First-principles data

1. alpha-lithium oxide, ion: Li, by: vacancy, directions: 3: a search for hops corrected in HSE06 (with a learned potential, which alone relaxed some or all structures) migration barrier for Li by vacancies in all three directions, by HSE06 0.27 eV
2. wurtzite LiF (space group P63mc), ion: Li, by: vacancy, directions: 3: a search for hops corrected in HSE06 (with a learned potential, which alone relaxed some or all structures) migration barrier for Li by vacancies in all three directions, by HSE06 0.47 eV
3. TiMnLi<sub>2</sub>O<sub>4</sub> (space group P4<sub>1</sub>22), ion: Li, by: vacancy, directions: 3: a search for hops corrected in HSE06 (with a learned potential, which alone relaxed some or all structures) migration barrier for Li by vacancies in all three directions, by HSE06 0.22 eV
4. tetragonal LiMnO2 (space group I41/amd), ion: Li, by: vacancy, directions: 3: HSE06 (on a learned potential's structures, which DFT didn't relax again where its forces were small, with any size correction from that potential's own relaxations, and in HSE06's lattice) migration barrier for Li by vacancies in all three directions, by HSE06 0.21 eV